## ZrTiO4 [Pmn21], +2% biaxial strain in the (001) plane, other dimensions held
rigid-ion Morse (force field) results
E$_{strained}$ − E$_{unstrained}$: 13.69 meV/atom
average in-plane normal stress (+ tensile, − compressive): 5.420 GPa

## spinel ZnCr$_2$S$_4$, spins ferromagnetic
DFT (PBE) results
highest spin moment of any atom: 2.893 μ_B